At the r²SCAN+rVV10 level, rubidium manganese chromium selenide (Rb<sub>2</sub>MnCr<sub>2</sub>Se<sub>6</sub>) [#12] shows a Mn local moment of 3.38 Bohr magnetons and a Cr local moment of 2.92 Bohr magnetons.

At the DFT (r2SCAN) level, nickel chromium sulfide (Ni<sub>3</sub>CrS<sub>4</sub>) [#215] shows a Ni local moment of 0.54 Bohr magnetons, a Cr local moment of -0.33 Bohr magnetons and a S local moment of 0.08 Bohr magnetons.

At the r²SCAN+U level, rubidium sodium uranium bromide (Rb<sub>2</sub>NaUBr<sub>6</sub>) [#14] shows a U local moment of 2.78 Bohr magnetons.

At the DFT (r2SCAN) level, Ti5Co6Zn [Immm] shows a Zn local moment of -0.05 Bohr magnetons.

At the DFT (r2SCAN) level, Ba<sub>9</sub>Sr<sub>2</sub>Ca intermetallic [#123] shows a Sr local moment of 0.03 Bohr magnetons and a Ca local moment of 0.05 Bohr magnetons.

At the r²SCAN+U+rVV10 level, thallium cadmium manganese bromide (TlCd<sub>2</sub>MnBr<sub>8</sub>) [#2] shows a Mn local moment of 4.09 Bohr magnetons.

At the DFT (r2SCAN) level, magnesium protactinium uranium oxide (MgPaUO<sub>6</sub>) [#163] shows a U local moment of 0.90 Bohr magnetons.

According to DFT (r2SCAN), PuCoGa intermetallic [#189] has a Pu local moment of 4.65 Bohr magnetons.

At the r²SCAN+U level, URb<sub>2</sub>BrCl<sub>6</sub> [#1] shows a U local moment of 1.13 Bohr magnetons.

At the DFT (r2SCAN) level, francium osmium oxide (Fr<sub>3</sub>Os<sub>2</sub>O<sub>8</sub>) [#166] shows an Os local moment of 0.49 Bohr magnetons.

According to DFT (r2SCAN), La<sub>2</sub>Mg<sub>2</sub>Co<sub>15</sub> intermetallic [#166] has a La local moment of -0.26 Bohr magnetons and a Mg local moment of -0.09 Bohr magnetons.

At the DFT (r2SCAN) level, Pd<sub>3</sub>PtAu intermetallic [#14] shows a Pt local moment of 0.43 Bohr magnetons and an Au local moment of 0.05 Bohr magnetons.

At the r²SCAN+U level, lithium nickel manganese oxide (Li<sub>5</sub>Ni<sub>4</sub>MnO<sub>10</sub>) [#2] shows a Mn local moment of 2.66 Bohr magnetons.

According to r²SCAN+rVV10, Ag2IrBr4F2 [C2/m] has an Ir local moment of 0.39 Bohr magnetons, a Br local moment of 0.04 Bohr magnetons and a F local moment of 0.08 Bohr magnetons.

According to r²SCAN+U, In2NpBr4Cl2 [C2/m] has a Np local moment of 2.90 Bohr magnetons.

According to r²SCAN+U, PuTcF7 [P21] has a Pu local moment of 4.36 Bohr magnetons and a Tc local moment of -1.69 Bohr magnetons.